Calculated properties

* BiAgCu (P6₃mc): r2SCAN ΔEf 0.24 eV/atom
* V₇Ge (Pm3̄): HSE06 (remark: doubtful: it includes the strain energy of another functional's geometry) ΔEf -0.25 eV/atom